DFT results

[r2SCAN] Cu2 Pr1 Si2 in I4/mmm: bulk modulus = 118 GPa
[r2SCAN] N4 Ti1 V3 in Pm-3m: bulk modulus = 281 GPa
[r2SCAN] K2PdC2 in P-3m1: bulk modulus = 38 GPa
[r2SCAN] Ge2 Mg1 Ru2 Sr1 in P4mm: bulk modulus = 67 GPa
[r2SCAN] Pb2OClF in Cmme: bulk modulus = 39 GPa
[r2SCAN] D019 MoIr3: bulk modulus = 366 GPa
[r2SCAN] Ir1 K4 O4 in C2/m: bulk modulus = 34 GPa
[r2SCAN] In2 Pt9 V1 in P4/mmm: bulk modulus = 229 GPa
[r2SCAN] ordered AgGa0.5Al0.5 in C2/c: bulk modulus = 92 GPa
[r2SCAN] Al1 Au1 Yb1 in Pnma: bulk modulus = 86 GPa
[r2SCAN] BaS2O7 in P-1: bulk modulus = 17 GPa
[r2SCAN+rVV10] Cs2AgTaS4 in Fddd: bulk modulus = 19 GPa
[r2SCAN] Co1 Ni6 V1 in Amm2: bulk modulus = 217 GPa
[r2SCAN] Au2 Mg1 Pd1 in P4/mmm: bulk modulus = 137 GPa
[r2SCAN+rVV10] Al1 Ba1 Cu1 Sr1 in R3m: bulk modulus = 15 GPa
[r2SCAN] Lu4NiGa12 in Im-3m: bulk modulus = 90 GPa